Simulation summary

| formula | case | method | e²qQ/h for ²⁵Mg [MHz] | net spin within the atom's Voronoi cell [electrons] |
|---|---|---|---|---|
| rock-salt magnesia | F substituting for O neighboring N substituting for O (FO–NO), charge +1, spin 1/2, about C2 symmetry, nucleus: Mg with 5 O at 2.05 to 2.11 Å and 1 N at 2.17 Å, 2.17 Å from the atom with the most spin, mean of 2 alike | DD-PBE0 on HSE06 geometries | 2.36 | 0.035 |